Computed values

| crystal | case | functional | remark | result |
|---|---|---|---|---|
| bare (0001)-oriented rhenium surface | ordered monolayer of the carboxylic acid C9H18O2 (R-COOH → RCOO* + ½ H2, R = octyl), 4.36 molecules/nm², 2 per cell | rev-vdW-DF2 | not checked against measurements | SAM formation energy per molecule vs the unfunctionalized surface and gas-phase precursor (negative if exothermic) -2.07 eV; ΔE_rxn per unit area (vs uncoated surface + gas, negative if exothermic) -9.0 eV/nm²; substrate workfunction (WF) before SAM deposition 5.28 eV |
| unfunctionalized GaN(101̄0) | ordered monolayer of the thiol C2H6S (R-SH → RS* + H*, R = ethyl, H* on a surface anion), 4.06 molecules/nm², 2 per cell | r2SCAN+rVV10 on rev-vdW-DF2 geometries | not checked against measurements | SAM formation energy per molecule vs the unfunctionalized surface and gas-phase precursor (negative if exothermic) -3.01 eV |
| unfunctionalized TiN(100) | ordered monolayer of the alkyne C12H5F17 (R-C≡CH → RCC* + ½ H2, R = 1H,1H,2H,2H-perfluorodecyl), 3.74 molecules/nm², 2 per cell | BEEF-vdW on rev-vdW-DF2 geometries | not checked against measurements | SAM formation energy per molecule vs the unfunctionalized surface and gas-phase precursor (negative if exothermic) -1.08 eV; substrate workfunction (WF) before SAM deposition 3.14 eV |
| bare (111)-oriented rhodium surface | ordered monolayer of the phosphonic acid C8H19O3P (R-PO(OH)2 → RPO3H* + ½ H2, R = octyl), 4.6 molecules/nm², 2 per cell | BEEF-vdW on rev-vdW-DF2 geometries | not checked against measurements | SAM formation energy per molecule vs the unfunctionalized surface and gas-phase precursor (negative if exothermic) -1.47 eV; substrate workfunction (WF) before SAM deposition 5.36 eV |
| bare (110)-oriented tantalum surface | ordered monolayer of the carboxylic acid C7H6O2 (R-COOH → RCOO* + ½ H2, R = phenyl), 4.35 molecules/nm², 2 per cell | r2SCAN+rVV10 on rev-vdW-DF2 geometries | not checked against measurements; a carboxylate has bent over, and binds through its carbon too | SAM formation energy per molecule vs the unfunctionalized surface and gas-phase precursor (negative if exothermic) -4.03 eV |
| hydroxylated α-Al₂O₃(0001) slab with 15.3 bridging OH per nm² of surface | ordered monolayer of the silanetriol C11H24O3Si (O-H* + R-Si(OH)3 → O-Si(OH)2R* + H2O, R = undec-10-enyl), 3.41 molecules/nm², 2 per cell | optB88-vdW on rev-vdW-DF2 geometries | not checked against measurements; the silanes aren't cross-linked | SAM formation energy per molecule vs the unfunctionalized surface and gas-phase precursor (negative if exothermic) -1.58 eV |
| bare Al(111) | ordered monolayer of the alkyne C8H6 (R-C≡CH → RCC* + ½ H2, R = phenyl), 3.63 molecules per nm², 1 per cell | r2SCAN+rVV10 on rev-vdW-DF2 geometries | not checked against measurements; a thicker slab binds a little more weakly | SAM formation energy per molecule vs the unfunctionalized surface and gas-phase precursor (negative if exothermic) -0.85 eV |
| diamond(111) fully terminated by H, one H per top-layer C atom | ordered monolayer of the alkene C10H20 (C-H* + R-CH=CH2 → C-CH2CH2R*, R = octyl), 5.21 molecules/nm², 2 per cell | BEEF-vdW on rev-vdW-DF2 geometries | not checked against measurements | SAM formation energy per molecule vs the unfunctionalized surface and gas-phase precursor (negative if exothermic) -0.43 eV |
| bare Ni(111) | ordered monolayer of the alcohol C10H5F17O (R-OH → RO* + ½ H2, R = 1H,1H,2H,2H-perfluorodecyl), 3.21 molecules per nm², 1 per cell | r2SCAN+rVV10 on rev-vdW-DF2 geometries | not checked against measurements | SAM formation energy per molecule vs the unfunctionalized surface and gas-phase precursor (negative if exothermic) -1.83 eV; substrate workfunction (WF) before SAM deposition 5.02 eV |
| monoclinic HfO₂(1̄11), hydroxylated with 2.3 singly coordinated (terminal) OH and 2.3 bridging OH per nm² | ordered monolayer of the silanetriol C10H7F17O3Si (O-H* + R-Si(OH)3 → O-Si(OH)2R* + H2O, R = 1H,1H,2H,2H-perfluorodecyl), 2.29 molecules/nm², 1 per cell | BEEF-vdW on rev-vdW-DF2 geometries | not checked against measurements; the silanes aren't cross-linked; protons moved, so the layer isn't quite the equation's product; includes a rearrangement of the surface | SAM formation energy per molecule vs the unfunctionalized surface and gas-phase precursor (negative if exothermic) -1.77 eV |
| bare Cu(100) | ordered monolayer of the thiol C11H25NS (R-SH → RS* + ½ H2, R = 11-aminoundecyl), 5.26 molecules per nm², 2 per cell | r2SCAN+rVV10 on rev-vdW-DF2 geometries | not checked against measurements; without the metal adatoms that real thiolates bind | SAM formation energy per molecule vs the unfunctionalized surface and gas-phase precursor (negative if exothermic) -2.70 eV |
| bare Pt(111) | ordered monolayer of the alkyne C12H5F17 (R-C≡CH → RCC* + ½ H2, R = 1H,1H,2H,2H-perfluorodecyl), 3 molecules per nm², 1 per cell | rev-vdW-DF2 | not checked against measurements | SAM formation energy per molecule vs the unfunctionalized surface and gas-phase precursor (negative if exothermic) -2.10 eV; ΔE_rxn per unit area (vs uncoated surface + gas, negative if exothermic) -6.3 eV/nm²; substrate workfunction (WF) before SAM deposition 5.98 eV |
| pristine (110) surface of rutile SnO₂ | ordered monolayer of C6H6O (R-OH → RO* + H*, R = phenyl, H* on a surface anion), 2.33 molecules/nm², 1 per cell | BEEF-vdW on rev-vdW-DF2 geometries | not checked against measurements; sensitive to the slab's thickness | SAM formation energy per molecule vs the unfunctionalized surface and gas-phase precursor (negative if exothermic) -1.68 eV |
| pristine m-WO₃(001) | ordered monolayer of the thiol C7H8S (R-SH → RS* + H*, R = benzyl, H* on a surface anion), 1.84 molecules/nm², 1 per cell | r2SCAN+rVV10 on rev-vdW-DF2 geometries | not checked against measurements; protons moved, so the layer isn't quite the equation's product | SAM formation energy per molecule vs the unfunctionalized surface and gas-phase precursor (negative if exothermic) -1.26 eV |
| pristine (110) surface of rutile TiO₂ | ordered monolayer of the phosphonic acid C11H25O3P (R-PO(OH)2 → RPO3H* + H*, R = undecyl, H* on a surface anion), 5.23 molecules/nm², 2 per cell | BEEF-vdW on rev-vdW-DF2 geometries | not checked against measurements; sensitive to the slab's thickness; not every molecule is bonded to the surface; protons moved, so the layer isn't quite the equation's product | SAM formation energy per molecule vs the unfunctionalized surface and gas-phase precursor (negative if exothermic) -1.90 eV |
| bare wurtzite ZnO(101̄0) | ordered monolayer of the phosphonic acid C12H11O3P (R-PO(OH)2 → RPO3H* + H*, R = biphenyl-4-yl, H* on a surface anion), 2.39 molecules/nm², 2 per cell | r2SCAN+rVV10 on rev-vdW-DF2 geometries | not checked against measurements; protons moved, so the layer isn't quite the equation's product | SAM formation energy per molecule vs the unfunctionalized surface and gas-phase precursor (negative if exothermic) -4.09 eV |